Computed values

## fluorinated α-Al$_{2}$O$_{3}$(0001) with 10.2×10¹⁴ F/cm², ligand transfer F* + B(CH3)3 → CH3* + BF(CH3)2, which hands CH3 to a top Al atom (originally bonded to 2 O and 2 F), surface unit cell of 1.37 nm²
r2SCAN+rVV10 results
remark: this method missed its lab check on barriers; a more strongly bound state lies off this path; the starting site has a lower form
maximum energy climb along the path through desorption, from any state to a later one: 0.50 eV

## non-crystalline SiO$_{2}$ bearing 4.1 surface OH groups per nm², reaction O-H* + SiH3(NiPr2) → O-SiH2(NiPr2)* + H2 (first ligand exchange), 1.45 nm² surface cell
rev-vdW-DF2//r2SCAN+rVV10 results
remark: r2SCAN+rVV10 missed its lab check on barriers; includes a rearrangement after desorption; one patch of a glass that a learned potential made
largest energy rise from any state to any later state along the reaction coordinate, including product desorption: 1.53 eV

## wurtzite-phase ZnO(0001) after fluorination, with 5.6 bridging F per nm², etch step *ZnF2 + *O + HF(g) + HF(g) → *ZnF2-F + *O-H + HF(g), where F is shared with Zn and Zn (HF splitting its H-F bond over ZnF2 and O, with a second HF as the proton's relay), 1.08 nm² supercell
RPBE//r2SCAN+rVV10 results
remark: not checked against measurements; a barrierless path may exist; a higher saddle may lie on the way; other bonds change too; the polar slab has an unscreened field; the saddle covers only a later part of the step
overall activation barrier including desorption (largest uphill energy difference from any state to a later one): 0.78 eV

## silicon (100)-(2×1) surface, dimer dangling bonds each saturated by one H, reaction Si-H* + VOCl3 → Si-VOCl2* + HCl (ligand exchange on a hydrogen-ended surface), surface cell area 1.18 nm²
HSE06-D3(BJ)//r2SCAN+rVV10 results
remark: not checked against measurements; includes a rearrangement after desorption
overall barrier height, largest energy difference between any state and a later, higher one, counting desorption: 1.25 eV

## GaN(10$\bar{1}$0) with adsorbed NH$_{2}$ (one per top Ga) and H (one per top N), reaction N-H* + Ga(NMe2)3 → N-Ga(NMe2)2* + HNMe2 (first ligand exchange), surface cell area 0.99 nm²
ωB97M-V//r2SCAN+rVV10 results
remark: r2SCAN+rVV10 missed its lab check on barriers; the path ends above the lowest product, and the step's own rise may be far lower
overall barrier height, largest energy difference between any state and a later, higher one, counting desorption: 1.93 eV

## N out-diffusion at the Mo(111) surface, least tightly bound of 5 adsorbed N per cell (9.7 per nm²), returning to its most stable surface site from its most stable site up to 2.15 Å below, with the others kept on the surface
BEEF-vdW on rescaled rev-vdW-DF2 geometries results
remark: not checked against measurements; the layer reconstructs the surface, and other reconstructions may be lower; metastable, as a structure with one of the layer's atoms under the surface lies lower; a whole plane shifted sideways, so it may depend on the slab's size; the saddle leads to a state with another adatom moved
energy barrier for the entire pathway, neglecting zero-point vibrational energy: 1.14 eV

## β-Si3N4(0001) with 6.0 NH2 and 6.0 NH per nm², reaction CoCp(CO)2 → Co(C5H5)(CO)* + CO (neutral ligand's displacement), 1.50 nm² cell
HSE06-D3(BJ)//r2SCAN+rVV10 with a ωB97M-V cluster correction results
remark: not checked against measurements; a spin crossing wasn't calculated
overall barrier height, largest energy difference between any state and a later, higher one, counting desorption: 0.92 eV